Computed values

Al2BaO7Sb2 [R32] by AFQMC on cohesion (with the RPA's size correction) -> cohesive energy by AFQMC 5.38 eV per atom, share of the cohesive energy that comes from correlation 36.8 %
FeIr6Mn5 [Cmmm] by r²SCAN -> bulk modulus 223 GPa
CoGaMnRh [F-43m] by r²SCAN -> energy of formation -0.4 eV/atom
D019 GaMn3 [P6_3/mmc] by r²SCAN -> shear modulus 62 GPa, Young's modulus 149 GPa
dolomite-type SrSn(BO3)2 [R-3], (01-12) surface by r²SCAN -> surface energy 0.9 J/m2
Co4Fe3In [P4/mmm] by r²SCAN -> largest atomic moment 3.11 μB, magnetisation 1.78 T, size of the spin polarisation at Fermi level 91 %, lead of parallel spins over the best other order 220 meV per magnetic atom
Ti3Zr4 [P6_3/m] by r²SCAN -> net moment 0.0 μB/atom
GeI3 [R-3], (01-12) face by r²SCAN+rVV10 -> surface energy 0.1 J/m2
GeMn2SiY [I4mm] by r²SCAN -> net moment 0.0 μB/atom
Cu5Pd3 [Cmmm], (111) face by r²SCAN (remark: perhaps lowered by a distortion) -> surface energy 1.7 J/m2
BeCdO2 [I-42d] by r²SCAN -> bulk modulus 154 GPa
CdCl2O2Pb2 [C2/m] by r²SCAN+rVV10 -> volume 21 Å³/atom